Computed values

zinc-blende ZnS (F-43m), interstitial Mn
functional: r2SCAN
d$_{NN}$(Mn–S) at q = +2: 2.36 Å
d$_{NN}$(Mn–S) at q = +1: 2.30 Å
d$_{NN}$(Mn–S) at q = 0: 2.22 Å